Computed values

Within HSE06, TlKI2 [#166] is found to have a lattice parameter along the a axis of 5.042 angstrom and a c of 24.77 angstrom. A (010)-oriented surface of InGeTe3 [#11] (4.2-Å-thick slab) was studied in r2SCAN+D3(BJ)+SOC, where its electron work function equals 5.32 eV. The (110) surface of Nb2Mo3 [P4/mmm] (9.0 Å film) was studied in PET-OMAD-S (machine-learned potential), where its surface energy per unit area equals 2.76 J/m^2. N substituting for O (site 1 of 2) in 9R-BaRuO3 [R-3m] (1 in 18) was studied in PBEsol, where its average DOS within approximately ±0.4 eV of the Fermi level equals 0.520 states/eV per atom.